DFT results

1. hydroxyl-covered (0001) face of alpha-Al2O3 bearing 15.3 bridged OH groups per square nanometre, F atom (bonded to Nb; accepting an H bond from O; one of 5 alike) of intact adsorbed NbF5, coverage 0.73 × 10¹⁴ cm⁻²: PBEsol ΔSCF on r2SCAN+rVV10 geometries (remark: not checked against measurements; a bond of the surface opens; less sure, as electrons probably drifted into a level that the hole pulls down) core-level F 1s binding-energy shift (relative to F bonded to Nb in gaseous NbF5, 1.84 Å from its heavy neighbour) -3.22 eV
2. dried non-crystalline SiO2 with strained, surface-exposed Si and free OH at an areal density of 1.4 nm⁻², F atom (bonded to Si of the surface; level with the adsorbate-free surface's top heavy atom) of reacted F2 (split into 2 × F (on Si)), coverage 0.69 × 10¹⁴ cm⁻²: r2SCAN ΔSCF on r2SCAN+rVV10 geometries (remark: not checked against measurements; one small patch, and a learned potential made the glass; the surface is metastable, as it has a lower form; other products may be lower) core-level F 1s binding-energy shift (relative to F bonded to F in gaseous F2) -4.46 eV, initial-state part of the F 1s shift (relative to F bonded to F in gaseous F2) -3.09 eV, final-state (screening) part of the F 1s shift (relative to F bonded to F in gaseous F2) -1.37 eV